Simulation summary

With B3LYP-D4/C-PCM with 12 explicit outer waters, we obtain for [Fe(NO3)(OH)(H2O)4] dissolved in water (octahedral, quintet, ligand bound by 1 O; ligand, in any protonation state: nitrate) a mean bond length from Fe to the ligand's O of 2.327 Å, a mean bond length from Fe to hydroxide of 2.004 Å, a mean bond length from Fe to water of 2.195 Å, a number of hydrogen bonds donated to the outer waters of 8 and a number of hydrogen bonds accepted from the outer waters of 7.